DFT results

antipolar Pbca HfO₂ (001) slab in vacuum (6 cation layers), orientation referred to a 10.0 Å × 5.2 Å × 5.0 Å cell, uncovered faces, each 52 Å² cell containing 2 Al in place of central-layer Hf plus 1 O vacancy
functional: PBEsol on r²SCAN+rVV10 geometries
remark: not checked against measurements; the doped film is only metastable
E_sol(Al) w.r.t. α-Al₂O₃ and monoclinic HfO₂: 1.311 eV per Al
absolute value of the change in the vacuum potential jump on dopant incorporation: 0.39 eV

free-standing (001) slab of monoclinic (P21/c) ZrO₂ with 6 cation layers, 2×1 cell, bare, 1 Al_Zr + 1 H_i per 54 Å² cell, dopants in the outermost cation layer
functional: PBEsol on r²SCAN+rVV10 geometries
remark: not checked against measurements; includes a lasting rearrangement of the host
E_sol (from α-Al2O3 and H₂O, releasing m-ZrO₂): -0.654 eV per Al
ΔE_vac(doped) − ΔE_vac(undoped) with ΔE_vac taken as dopant-side face minus far face: -0.59 eV